Relaxed structures from a DFT study of gaseous Mn(OH)(acac); name: (acetylacetonato)(hydroxo)manganese

They can include metastable forms and fragments. An ion may have rearranged or come apart. Learned potentials proposed many of the starting structures.

The neutral form of Mn(OH)(acac) (5 C, 8 H, 1 Mn and 3 O atoms, sextet), relaxed in ωB97X-D3(BJ):
17
pbc="F F F"
Mn 0.537 -1.943 1.326
O 1.032 -3.374 2.398
H 0.585 -4.22 2.467
C -2.186 -0.284 -1.598
C -1.017 -0.351 -0.646
O -0.881 -1.458 -0.026
C -0.178 0.768 -0.501
C 0.943 0.838 0.351
C 1.756 2.109 0.402
O 1.349 -0.101 1.109
H -2.258 0.683 -2.114
H -2.087 -1.091 -2.34
H -3.114 -0.471 -1.036
H -0.412 1.651 -1.096
H 1.762 2.484 1.437
H 1.371 2.887 -0.269
H 2.798 1.874 0.136

The cation of Mn(OH)(acac) (5 C, 8 H, 1 Mn and 3 O atoms, charge +1, quintet), relaxed in ωB97X-D3(BJ):
17
pbc="F F F"
Mn 1.068 1.24 -1.54
O 2.25 2.244 -2.293
H 3.075 2.74 -2.287
C 1.203 -0.152 2.339
C 0.654 0.036 0.964
O 1.399 0.783 0.192
C -0.549 -0.545 0.559
C -1.093 -0.393 -0.723
C -2.381 -1.028 -1.126
O -0.508 0.311 -1.646
H 2.198 -0.619 2.265
H 1.342 0.835 2.808
H 0.546 -0.772 2.962
H -1.095 -1.151 1.281
H -3.08 -0.24 -1.449
H -2.826 -1.61 -0.31
H -2.202 -1.678 -1.996

The anion of Mn(OH)(acac) (5 C, 8 H, 1 Mn and 3 O atoms, charge -1, quintet), relaxed in ωB97X-D3(BJ):
17
pbc="F F F"
Mn 0.584 -1.825 1.324
O 0.974 -3.411 2.366
H 0.388 -4.164 2.252
C -2.18 -0.34 -1.561
C -1.007 -0.387 -0.61
O -0.875 -1.544 0.039
C -0.154 0.722 -0.459
C 0.975 0.864 0.369
C 1.769 2.149 0.385
O 1.445 -0.078 1.19
H -2.254 0.629 -2.081
H -2.099 -1.139 -2.323
H -3.13 -0.518 -1.02
H -0.404 1.597 -1.07
H 1.792 2.583 1.403
H 1.353 2.902 -0.304
H 2.823 1.962 0.101

The neutral form of Mn(acac) (5 C, 7 H, 1 Mn and 2 O atoms, septet), relaxed in ωB97X-D3(BJ):
15
pbc="F F F"
Mn -2.211 2.002 -0.659
C -0.137 -0.072 2.56
C -0.477 0.336 1.146
O -1.423 1.182 1.032
C 0.244 -0.22 0.073
C 0.018 0.083 -1.283
C 0.861 -0.585 -2.344
O -0.864 0.894 -1.715
H 0.13 0.828 3.135
H 0.687 -0.796 2.606
H -1.033 -0.503 3.031
H 1.033 -0.935 0.308
H 1.366 0.193 -2.937
H 0.198 -1.136 -3.029
H 1.607 -1.271 -1.923

The cation of Mn(acac) (5 C, 7 H, 1 Mn and 2 O atoms, charge +1, sextet), relaxed in ωB97X-D3(BJ):
15
pbc="F F F"
Mn -1.863 1.689 -1.341
C 1.762 -0.338 -1.83
C 0.511 0.166 -1.182
O -0.227 0.925 -1.937
C 0.199 -0.18 0.143
C -0.93 0.214 0.881
C -1.12 -0.244 2.292
O -1.876 0.981 0.424
H 1.491 -0.9 -2.738
H 2.353 -0.976 -1.162
H 2.367 0.523 -2.153
H 0.912 -0.825 0.656
H -0.299 -0.882 2.64
H -2.072 -0.793 2.362
H -1.209 0.639 2.945

The anion of Mn(acac) (5 C, 7 H, 1 Mn and 2 O atoms, charge -1, sextet), relaxed in ωB97X-D3(BJ):
15
pbc="F F F"
Mn -2.35 2.121 -0.696
C -0.122 -0.084 2.564
C -0.481 0.338 1.147
O -1.419 1.17 1.044
C 0.25 -0.223 0.074
C 0.012 0.087 -1.285
C 0.871 -0.593 -2.342
O -0.857 0.887 -1.718
H 0.152 0.812 3.143
H 0.705 -0.809 2.599
H -1.013 -0.522 3.04
H 1.041 -0.937 0.308
H 1.389 0.181 -2.931
H 0.212 -1.143 -3.032
H 1.611 -1.285 -1.914
